DFT results

compound  symmetry  case  theory  remark  result
Sn₇ZnO₈  #8  atomically thin sheet, 1 layer thick  PBE+D3(BJ)  doubtful  EA 2.6 eV
RbO₃Cl  #160  -  HSE06@PBE  -  theoretical direct band gap 6.993 eV